RuAl8 (space group I4/mmm), (101) surface, 14.2 Å film / r2SCAN+SOC / E_vac − EF 4.26 eV
Al₃CuCo (space group R3m, no. 160), (112̄0) facet, 4.1 Å slab / DFT-HSE06 / E_vac − EF 4.31 eV